Calculated properties

## cubic SrTiO₃(100)/tetragonal HfO₂(001)
r2SCAN+rVV10 with HSE06 band edges results
valence band lineup (SrTiO₃ measured from HfO₂): 1.03 eV
conduction band lineup (SrTiO₃ measured from HfO₂): -1.94 eV

## P42/mnm SnO2(110) on P63mc ZnO(10-10)
r2SCAN+rVV10 with HSE06 band edges results
valence band lineup (SnO₂ measured from ZnO): -1.29 eV
conduction band lineup (SnO₂ measured from ZnO): -0.960 eV
measured: the interface of ZnO with SnO2: valence band offset 0 eV (in size)

## cubic CdF₂(111)/chalcopyrite MgGeP₂(110)
r2SCAN+rVV10 with HSE06 band edges results
valence band lineup (CdF₂ measured from MgGeP₂): -4.40 eV
conduction band lineup (CdF₂ measured from MgGeP₂): -1.26 eV

## TiO₂(112) [I4₁/amd]/tetragonal SnO(001)
r2SCAN+rVV10 with HSE06 band edges results
valence band lineup (TiO₂ measured from SnO): -3.22 eV
conduction band lineup (TiO₂ measured from SnO): 0.132 eV

## Pm-3m CsCl(110) on Fm-3m Na2Te(110)
r2SCAN+rVV10 with HSE06 band edges results
valence band lineup (CsCl measured from Na₂Te): -2.72 eV
conduction band lineup (CsCl measured from Na₂Te): 1.14 eV

## cubic CdSe(110)/β-SiB₃(010)
r2SCAN+rVV10 with HSE06 band edges results
valence band lineup (CdSe measured from SiB₃): -0.175 eV
conduction band lineup (CdSe measured from SiB₃): -0.974 eV

## hexagonal BN(0001)/orthorhombic Ba₂PdF₆(111)
r2SCAN+rVV10 with HSE06 band edges results
valence band lineup (BN measured from Ba₂PdF₆): -0.0462 eV
conduction band lineup (BN measured from Ba₂PdF₆): 1.45 eV

## rock-salt KI(100)/tetragonal Sr₄P₂O(001)
r2SCAN+rVV10 with HSE06 band edges results
valence band lineup (KI measured from Sr₄P₂O): -1.81 eV
conduction band lineup (KI measured from Sr₄P₂O): 0.991 eV

## R3m BaTiO3(11-20) on Fm-3m Mg2Ge(111)
r2SCAN+rVV10 with HSE06 band edges results
valence band lineup (BaTiO₃ measured from Mg₂Ge): -3.58 eV
conduction band lineup (BaTiO₃ measured from Mg₂Ge): -0.337 eV

## trigonal Pr₂O₃(0001)/cubic GaAs(111)B
r2SCAN+rVV10 with HSE06 band edges results
remark: 4f levels left out
valence band lineup (Pr₂O₃ measured from GaAs): -2.16 eV
conduction band lineup (Pr₂O₃ measured from GaAs): 1.73 eV

## Fm-3m Xe(111) on Fm-3m KF(100)
r2SCAN+rVV10 with HSE06 band edges results
valence band lineup (Xe measured from KF): -0.272 eV
conduction band lineup (Xe measured from KF): -1.70 eV

## tetragonal CaMoO₄(001)/monoclinic TaON(100)
r2SCAN+rVV10 with HSE06 band edges results
valence band lineup (CaMoO₄ measured from TaON): -2.07 eV
conduction band lineup (CaMoO₄ measured from TaON): -0.324 eV

## rhombohedral BaSiF₆(11-20)/rhombohedral BaTiF₆(11-20)
r2SCAN+rVV10 with HSE06 band edges results
valence band lineup (BaSiF₆ measured from BaTiF₆): 0.200 eV
conduction band lineup (BaSiF₆ measured from BaTiF₆): 3.88 eV

## tetragonal Cu₂ZnGeS₄(103)/tetragonal CuGaS₂(103), lattice match 2
r2SCAN+rVV10 with HSE06 band edges results
valence band lineup (Cu₂ZnGeS₄ measured from CuGaS₂): 0.0849 eV
conduction band lineup (Cu₂ZnGeS₄ measured from CuGaS₂): -0.437 eV

## tetragonal Ba₂ZrO₄(110)/tetragonal CdZnTe₂(100) [zincblende (110)]
r2SCAN+rVV10 with HSE06 band edges results
valence band lineup (Ba₂ZrO₄ measured from CdZnTe₂): -1.91 eV
conduction band lineup (Ba₂ZrO₄ measured from CdZnTe₂): 1.17 eV

## rhombohedral AlF₃(10-11)/hexagonal WSe₂(0001)
r2SCAN+rVV10 with HSE06 band edges results
valence band lineup (AlF₃ measured from WSe₂): -8.76 eV
conduction band lineup (AlF₃ measured from WSe₂): 0.569 eV

## antifluorite Li₂O(111)/orthorhombic SrZnO₂(001)
r2SCAN+rVV10 with HSE06 band edges results
valence band lineup (Li₂O measured from SrZnO₂): 0.0789 eV
conduction band lineup (Li₂O measured from SrZnO₂): 2.89 eV

## rhombohedral BaTiF₆(10-10)/tetragonal ZnP₂(001)
r2SCAN+rVV10 with HSE06 band edges results
valence band lineup (BaTiF₆ measured from ZnP₂): -5.55 eV
conduction band lineup (BaTiF₆ measured from ZnP₂): -1.04 eV

## rock-salt NaI(100)/orthorhombic BaI₂(001)
r2SCAN+rVV10 with HSE06 band edges results
valence band lineup (NaI measured from BaI₂): -0.285 eV
conduction band lineup (NaI measured from BaI₂): 0.287 eV

## monoclinic NiPS₃(001)/hexagonal K₃P(10-10)
r2SCAN+rVV10 with HSE06 band edges results
valence band lineup (NiPS₃ measured from K₃P): -1.50 eV
conduction band lineup (NiPS₃ measured from K₃P): 0.619 eV

## cubic Rb₂TeCl₆(110)/cubic Lu₂Ti₂O₇(110)
r2SCAN+rVV10 with HSE06 band edges results
valence band lineup (Rb₂TeCl₆ measured from Lu₂Ti₂O₇): 0.522 eV
conduction band lineup (Rb₂TeCl₆ measured from Lu₂Ti₂O₇): -0.674 eV

## rock-salt KF(100)/c-BN(100), lattice match 2
r2SCAN+rVV10 with HSE06 band edges results
valence band lineup (KF measured from BN): -6.31 eV
conduction band lineup (KF measured from BN): -3.70 eV

## trigonal Sm₂O₂S(0001)/orthorhombic BaTiO₃(100)
r2SCAN+rVV10 with HSE06 band edges results
remark: 4f levels left out
valence band lineup (Sm₂O₂S measured from BaTiO₃): 1.03 eV
conduction band lineup (Sm₂O₂S measured from BaTiO₃): 1.44 eV

## Fm-3m RbF(100) on R-3m CsICl2(12-32)
r2SCAN+rVV10 with HSE06 band edges results
valence band lineup (RbF measured from CsICl₂): -0.873 eV
conduction band lineup (RbF measured from CsICl₂): 3.66 eV

## rhombohedral InF₃(10-11)/tetragonal ZnP₂(001), lattice match 2
r2SCAN+rVV10 with HSE06 band edges results
valence band lineup (InF₃ measured from ZnP₂): -4.66 eV
conduction band lineup (InF₃ measured from ZnP₂): -0.352 eV

## trigonal HfS₂(0001)/rhombohedral In₆WO₁₂(0001)
r2SCAN+rVV10 with HSE06 band edges results
valence band lineup (HfS₂ measured from In₆WO₁₂): 0.807 eV
conduction band lineup (HfS₂ measured from In₆WO₁₂): -1.07 eV

## cubic LiBr(100)/hexagonal GaN(11-20)
r2SCAN+rVV10 with HSE06 band edges results
valence band lineup (LiBr measured from GaN): -1.31 eV
conduction band lineup (LiBr measured from GaN): 1.62 eV

## Fm-3m NaBr(100) on P63/mmc LiO(10-12)
r2SCAN+rVV10 with HSE06 band edges results
valence band lineup (NaBr measured from LiO): -0.913 eV
conduction band lineup (NaBr measured from LiO): 0.0626 eV

## P42/mnm MgF2(100) on I41/amd CaCrO4(100)
r2SCAN+rVV10 with HSE06 band edges results
valence band lineup (MgF₂ measured from CaCrO₄): -2.58 eV
conduction band lineup (MgF₂ measured from CaCrO₄): 3.49 eV

## tetragonal Rb₂CaH₄(001)/tetragonal SnO₂(100)
r2SCAN+rVV10 with HSE06 band edges results
valence band lineup (Rb₂CaH₄ measured from SnO₂): 2.81 eV
conduction band lineup (Rb₂CaH₄ measured from SnO₂): 4.38 eV

## tetragonal MgF₂(101)/tetragonal SnO₂(101), lattice match 2
r2SCAN+rVV10 with HSE06 band edges results
valence band lineup (MgF₂ measured from SnO₂): -2.65 eV
conduction band lineup (MgF₂ measured from SnO₂): 4.13 eV

## cubic BaO(100)/trigonal Cs₂PtC₂(11-20)
r2SCAN+rVV10 with HSE06 band edges results
valence band lineup (BaO measured from Cs₂PtC₂): -1.22 eV
conduction band lineup (BaO measured from Cs₂PtC₂): 0.493 eV